rSCAN predicts that NbVC₂ in P-6m2, #187 (at the lattice parameters of TaNbC₂) has a D(E) averaged from about 0.2 eV below to about 0.2 eV above E_F of 0.623 states/eV per atom and an average electron speed at the Fermi level of 4.121 10⁵ m/s.

DFT-LDA predicts that C36 Co₂Nb (+2.4% uniaxial deformation along [1-100]) has a calculated E_g of 0.00 eV. In the lab, unstrained Co2Nb (MgCu2 type, Fd-3m) shows a band gap of 0 eV (a metal, no gap).

GGA-PBE predicts that Zn₇MgO₈ in Pm, #6 (biaxial ε_∥ = -0.8%, (010) plane) has a longest O bond length in the first coordination shell of 2.012 angstrom and a strain along the (010) plane normal of 0.853 %.

PBE+D3(BJ) gives a sheet of GeS (under an in-plane biaxial strain of +1.5%) an electron affinity of 3.25 eV.

PET-OMAD-S (machine-learned potential) gives Al₃Ga₃NSb₅ in Pmm2, #25 an atomic volume of 25.1 Å³ per atom.

GGA-PBE predicts that BaHgO2 in R-3m (+1.6% uniaxial strain along [1-100]) has an electron effective mass of 0.58 m_e.

r2SCAN meta-GGA gives ZnHgSTe in R3m, #160 (P = 8 GPa) a lowest zone-centre optic mode frequency (negative when imaginary) of 20.88 1/cm.

DFT-LDA gives ReO3-type AlF₃ (initialized in Pm-3m symmetry) a calculated E_g of 7.13 eV. When AlF3 (R-3c) is measured, the band gap is 11.0 eV (approximate value).

r2SCAN meta-GGA gives wurtzite MgTe in P6₃mc, #186 (P = 6 GPa) a calculated E_g of 3.57 eV. As measured, MgTe (β, wurtzite, P63mc) at ambient pressure has a band gap of 3.49 eV (direct).

PET-OMAD-S (machine-learned potential) gives ScGaSi2O7 in C2 (at 10 GPa) an atomic volume of 10.3 Å³ per atom.

r2SCAN meta-GGA gives WTa₂CN₂ in Pm, #6 (+2.4% uniaxial deformation along [001]) a D(E) averaged from about 0.2 eV below to about 0.2 eV above E_F of 0.134 states/eV per atom, an energy relative to the unstrained structure of 8.518 meV per atom and a uniaxial stress σ (positive in tension) of 10.16 GPa.

HSE06@PBE predicts that Al₃AsSb₂ in P3m1, #156 (shear strain of +3% between the [0001] and [1-100] directions) has a calculated minimum direct band gap of 1.021 eV.